Calculations on the (110) face of B20 rhodium germanide [P2_13] with DFT-r2SCAN yield a work function of 4.9 eV. With r2SCAN+U, we obtain for MgMn3O4 [Pm-3m] a bulk modulus of 162 GPa. Calculations on LaSc2Se4 [Cmcm] with DFT-r2SCAN yield a density of 5.32 g/cm³, an energy above competing phases of 8 meV/atom, a cohesive energy of 5.25 eV/atom and a states at Fermi level of 0.38 per eV per atom. With DFT-HSE06, we obtain for Al7VW12O48 [P1] a calculated band gap of 3.1 eV. Calculations on the (001) surface of Hf2CoIn [C2/m] (no spin) with r2SCAN+rVV10 yield a work function of 4.4 eV. Calculations on Ho2Au3Al4Si2 [Cmmm] with DFT-r2SCAN yield a formation energy of -0.7 eV/atom. Calculations on Hf24ZnGe16 [P4/m] (spin-restricted) with DFT-r2SCAN yield a density of 11.99 g/cm³, a cohesive energy of 5.98 eV/atom and a states at Fermi level of 0.498 per eV per atom. Calculations on Ca2IrSi [P21/m] with DFT-r2SCAN yield a magnetic moment of 0.0 μB/atom.